| Formula | Theory | Remark | Result |
|---|---|---|---|
| lead titanate (100) (P4mm)/alumina (100) (C2/m) interface | r²SCAN+rVV10 | - | interface separation energy 2.03 J/m2; d_min (film–substrate) 1.94 angstrom; interface dipole potential -0.65 eV |
| amorphous Zn0.9Al0.1O1.05 on 4H-SiC | DFT (r2SCAN) | a learned potential made the glass | insulator mass density ρ 5.150 g/cc; ion-clamped dielectric constant of the insulator 3.885 |
| β-In0.5Al1.5O3/β-In0.25Al0.75GaO3 heterojunction on a (010) β-Ga2O3 substrate | a dielectric-dependent hybrid with spin–orbit coupling | this method failed a lab check: barrier for holes | valence band offset of the first layer with respect to the second layer -0.262 eV |
| LaAsTe (001) (Pnma)/calcium sulfide (100) (Fm-3m) interface | r²SCAN+rVV10 | - | interface separation energy 0.80 J/m2; d_min (film–substrate) 2.97 angstrom; interface dipole potential 0.73 eV |